[r²SCAN+D3(BJ)] monoclinic Br4 Cu1 In1 (C2/m), biaxial ε∥ = -1.2%, (100) plane: longest Cu–X distance (X = first-shell neighbor) = 2.680 Å, out-of-plane strain normal to (100) = 0.835 %
[PBEsol] CoPt2Cu3 (Pmmm), +1% biaxial strain in the (001) plane: longest Cu–X distance (X = first-shell neighbor) = 2.703 Å, out-of-plane strain normal to (001) = -0.824 %
[r²SCAN] Cu3PSe4 (Pmn21), -2% biaxial strain in the (001) plane: longest Cu–X distance (X = first-shell neighbor) = 2.406 Å, out-of-plane strain normal to (001) = 1.201 %
[r²SCAN] orthorhombic Cu2 Hg1 S2 Se2 Sn1 (Fmm2), biaxial ε∥ = +1.6%, (001) plane: longest Cu–X distance (X = first-shell neighbor) = 2.442 Å, out-of-plane strain normal to (001) = -2.131 %
[r²SCAN] η2-AlCu (C2/m), biaxial ε∥ = +2.25%, (001) plane: longest Cu–X distance (X = first-shell neighbor) = 2.698 Å, out-of-plane strain normal to (001) = -1.319 %
[r²SCAN] triclinic Ca1 Cu1 Ge3 Pd2 Sr1 (P1), +2% uniaxial deformation along [001]: longest Cu–X distance (X = first-shell neighbor) = 2.436 Å, ⟨ε⊥⟩ = -0.944 %
[r²SCAN] orthorhombic Cu2 Mg1 O3 (Pmmn), +0.5% uniaxial deformation along [100]: longest Cu–X distance (X = first-shell neighbor) = 2.030 Å, ⟨ε⊥⟩ = -0.167 %
[HSE06] monoclinic Ba2 Cu2 La2 S3 Se3 (Pm), biaxial ε∥ = +1.5%, (001) plane: longest Cu–X distance (X = first-shell neighbor) = 2.887 Å, out-of-plane strain normal to (001) = -0.982 %